First-principles data

| crystal | system | functional | remark | electric quadrupole coupling constant C_Q of the O-17 nucleus [MHz] |
|---|---|---|---|---|
| InGaZnO$_{4}$ (amorphous) | O atom (bonded to 1 In and 2 Ga; 2.81 Å from the defect) at an O vacancy holding one H (charge -1; as H on metal; the missing O was bonded to 1 In, 1 Ga and 1 Zn; nearest metals In at 1.5 Å, Ga at 1.6 Å, Ga at 2.6 Å, Ga at 3.5 Å and Ga at 3.6 Å) | LAK on r²SCAN geometries | such values missed their lab check; a learned potential made the glass; the structure isn't a minimum in HSE06; metals trap two of the electrons, and in HSE06 such forms are almost never as stable as charge +1 | 3.17 |